Calculated properties

Compound  Space group  Case  Functional  Minimum optical phonon frequency ω_min at the Γ point (imaginary modes negative) [cm^-1]
HfSiC₂  P6₃mc  at 10 GPa  PBEsol  33.61
ZnSnSi2O7  C2  -  rigid-ion Morse (force field)  35.27
AlCu₂Co  R-3m  -  PET-OMat-S (machine-learned potential)  87.87
SnGeO₄  Cmmm  +5.4% shear strain between [001] and [010]  rigid-ion Morse (force field)  148.8